Computed values

The etch step *Zr + *OH + HCl(g) → *Zr-Cl + H2O(g) (HCl turning OH into H2O; once the site has reacted with 1 HCl) on bare monoclinic ZrO2(-111) (1.33 nm² cell) was studied in r2SCAN+rVV10, where its r(Zr-Cl) at the TS, bond formed equals 2.92 angstrom, its r(O-H) at the TS, bond formed equals 1.91 angstrom, its r(Cl-H) at the TS, bond broken equals 1.31 angstrom, its r‡(O-Zr), shorter of two cleaved bonds equals 2.20 angstrom, its r‡(O-Zr), longer of two cleaved bonds equals 2.23 angstrom and its lower bound on the magnitude of the transition-state imaginary frequency equals 40 1/cm.